Computed values

Q: What does optB88-vdW//rev-vdW-DF2 give for the reaction Mo((CH3)3CN)2Cl2* + Al(CH3)2* → Mo((CH3)3CN)2Cl* + Al(CH3)2Cl* on Mo(110) (remark: the same calculation in rev-vdW-DF2 missed its lab check; a lower path, on which other bonds change too, may exist; the barrier may be far too high, as the path may not begin at the reactant's lowest pose; further bonds break past the saddle)?
A: The ΔE‡ from the separately adsorbed reactants is 0.65 eV.

Q: What does ωB97M-V/SMD//B3LYP-D4 give for the aqueous oxidation of the Si-Si bond of SiF-Si across the dimer of a nine-atom cage cut from Si(100) and capped with H (a cluster model of silicon) by HO2⁻ (3 further explicit waters, etchant at 1 mol/L, multistep oxidation) (remark: this method missed its lab check)?
A: The overall free-energy barrier ΔG‡ (25 °C, largest climb from the reactants or any earlier minimum, even an off-pathway one) is 53.0 kJ/mol, the log10 of the per-bond transition state theory rate in s⁻¹ at 25 °C in 1 M etchant is 3.5 and the log k_2 (Eyring, per bond, k_2 in M⁻¹ s⁻¹, 25 °C, infinite dilution) is 6.3.

Task: estimate the rev-vdW-DF2 result for the surface dissociation step CH3CHCH* + * → CH3CCH* + H* on Co/Si-terminated CoSi2(110) (remark: not checked against measurements).
Answer: ΔE_rxn (species adsorbed separately) 0.15 eV

Q: What does r²SCAN + spin-orbit coupling give for orthorhombic tantalum monoboride (TaB) in No. 63 (remark: not checked against measurements)?
A: The λ_e-ph is 0.240, the a-axis transport EPC constant is 0.235, the transport electron-phonon coupling constant λ_tr along b is 0.240, the transport EPC constant λ_tr (c axis) is 0.237 and the Allen-Dynes logarithmic average phonon frequency is 29.6 meV.

Q: What does r²SCAN + spin-orbit coupling + Boltzmann transport with a constant mean free path give for tetragonal LuB2C2 in No. 127 (r2SCAN lattice parameters and atomic positions) (remark: the same calculation in r2SCAN missed its lab check)?
A: The 295 K ordinary Hall coeff. (low field, B along a, − for electrons, + for holes) is -3.43 ×10⁻¹⁰ m³/C, the low-field ordinary Hall coefficient R_H at 295 K for B ∥ c is -1.60 ×10⁻¹⁰ m³/C and the orientation-averaged normal Hall coefficient at 295 K (low field, negative for n-type conduction) is -2.82 ×10⁻¹⁰ m³/C.

Q: What does r²SCAN+rVV10//rev-vdW-DF2 give for SiCl2I(ads) → SiCl2(ads) + I(ads) on Si-terminated IrSi(011) (axes b < a < c) (remark: the same calculation in rev-vdW-DF2 missed its lab check)?
A: The reaction barrier measured from the adsorbed reactant is 0.16 eV.

Q: What does DD-PBE0 on HSE06 geometries give for As on Si's site next to N on O's site in α-quartz SiO2 in P3221 (charge +1, spin 1/2, about C1 symmetry, nucleus: O with 2 Si at 1.60 to 1.63 Å, 2.76 Å from the atom with the most spin)?
A: The isotropic hyperfine interaction with the oxygen-17 nucleus is -0.34 MHz, the electron–nuclear dipolar coupling constant T for ¹⁷O (A∥ = A_iso + 2T) is -1.68 MHz, the ¹⁷O quadrupolar coupling constant C_Q is -5.33 MHz and the spin density integrated over the atom's Voronoi cell is 0.007 electrons.

Task: estimate the CCSD(T)//PBE0-D3(BJ) result for the gas-phase reaction SiMe3(NEtMe) → SiMe3 + NEtMe (remark: not checked against measurements).
Answer: ΔH_diss(298 K) of the bond 397.7 kJ/mol

Task: estimate the scalar-relativistic r²SCAN result for an isolated neutral W–Pt atom pair (energetically lowest electronic state obtained).
Answer: excitation energy from the lowest to the next electron configuration found at 1 Å 0.01 eV, excitation energy from the lowest to the next electron configuration found at 1.1 Å 0.06 eV, excitation energy from the lowest to the next electron configuration found at 1.2 Å 0.49 eV, excitation energy from the lowest to the next electron configuration found at 1.3 Å 0.49 eV, excitation energy from the lowest to the next electron configuration found at 1.4 Å 0.08 eV and excitation energy from the lowest to the next electron configuration found at 1.5 Å 0.27 eV

Task: estimate the HSE06 on r²SCAN+rVV10 geometries result for a freestanding (011)-oriented ZrO2 thin film 4 cation layers thick, cut from the ferroelectric orthorhombic Pca2_1 phase (polarization along c, 1 OH⁻ adsorbed on the positive surface and 1 H⁺ on the negative surface per 38 Å² cell) (remark: not checked against measurements).
Answer: E_surf (mean of both faces, relative to the crystal and free H2O at 0 K) 0.9 J/m2, E_rel w.r.t. monoclinic P21/c bulk and H2O(g) at 0 K 619.2 meV per cation and energy of the parent bulk crystal relative to the bulk monoclinic (P21/c) phase 62.7 meV per cation

Q: What does transition-state theory on r²SCAN+rVV10 give for the reaction HfI4 → HfI3* + I* at a full inhibitor layer of pyridine (bound by pyridine → C5H4N* + ½ H2; 4.7 per nm²) on clean W(110) surface (A = 1.48 nm², P = 10 Pa) (remark: not checked against measurements; from a constrained structure, not a true saddle; the inhibitors move aside, over an unknown barrier; the product can fall back, so it assumes a further step that takes 1 s; with estimated vibrations)?
A: The log10 of the net rate per site in s⁻¹ at 150 °C, for this reaction in the absence of competing ones is -15.8, the log10 of the net rate per site in s⁻¹ at 250 °C, for this reaction in the absence of competing ones is -15.5 and the log10 of the net rate per site in s⁻¹ at 350 °C, for this reaction in the absence of competing ones is -15.3.

Task: estimate the ωB97M-V/SMD//B3LYP-D4 result for Ga-P bond breaking by HF(aq) in GaP modeled as a Ga(OH)2(H2O)-PH2 cluster (1 further explicit water, etchant at 1 mol/L, a path on which the metal first binds the new group) (remark: this method missed its lab check; the change with temperature is unreliable; the metal has fewer neighbors than in many solids, so may react far more easily than its film; the metal may hold too few waters; ωB97M-V's barriers on metals are below measured ones).
Answer: ΔG‡(80 °C, largest rise from reactants or any earlier minimum) 70.5 kJ/mol and log10 of the per-bond transition state theory rate in s⁻¹ at 80 °C in 1 M etchant 2.4

Task: estimate the r²SCAN+rVV10 result for single molybdenum adatom on suspended monolayer MoSe2 (1H polytype) without defects (remark: this method missed its lab check; a lower state that displaces an atom of the sheet isn't counted).
Answer: binding strength at the deepest site, measured from the isolated atom (positive if bound) 1.46 eV and adsorption energy at the most stable site relative to bulk Mo, negative if more stable than the bulk 4.53 eV

Q: What does B2GP-PLYP-D3(BJ)//ωB97X-D3(BJ) give for the gas-phase dissociative electron attachment e⁻ + RhMe(CO)2 → RhMe(CO)⁻ + CO (remark: not checked against measurements)?
A: The reaction threshold energy from thermochemistry at 0 K is 0.11 eV.

Task: estimate the B3LYP-D4/C-PCM with no outer waters result for aqueous [Fe(CN)6]⁴⁻ (octahedral, singlet, ligand bound by 6 C; ligand, in any protonation state: cyanide).
Answer: zero-point energy 129.1 kJ/mol and iron coordination number (CN) 6

Task: estimate the transition-state theory on HSE06-D3(BJ)//r²SCAN+rVV10 result for the reaction O-[C4H12NSi]* + HfCl4 → O-HfCl3* + [C4H12NSi]Cl at a full inhibitor layer of bis(dimethylamino)dimethylsilane (bound by SiMe2(NMe2)2 + H* → SiC4H12N* + C2H7N; 1.7 per nm²), less one molecule per cell, on a-HfO2 with an OH site density of 6.7 sites/nm² (A = 1.19 nm², P = 10 Pa) (remark: not checked against measurements; from a constrained structure, not a true saddle; one patch of a glass that a learned potential made; other bonds change too; with estimated vibrations).
Answer: log10 of the net rate per site in s⁻¹ at 150 °C, for this reaction in the absence of competing ones -11.6, log10 of the net rate per site in s⁻¹ at 250 °C, for this reaction in the absence of competing ones -6.9 and log10 of the net rate per site in s⁻¹ at 350 °C, for this reaction in the absence of competing ones -3.7